Computed values

Crystal, Case, Method, Remark, Net s spin on the atom (in its PAW sphere) [electrons], Net p spin on the atom (in its PAW sphere) [electrons], Net d spin on the atom (in its PAW sphere) [electrons]
low-density a-InGaZnO₄ model with ρ = 5.53 g·cm⁻³, "In atom (neighbours O at 2.17, 2.17, 2.20, 2.22, 2.29 and 2.31 Å; nearest metal Zn at 3.04 Å; 4.66 Å from the defect) at an O vacancy (charge +1; the missing O was bonded to 1 Ga and 2 Zn; nearest metals Ga at 1.6 Å, Zn at 1.9 Å, Ga at 3.0 Å, Zn at 3.2 Å and Ga at 3.7 Å)", r2SCAN, a learned potential made the glass; this form is never the stable one in HSE06, 0.001, 0.000, 0.000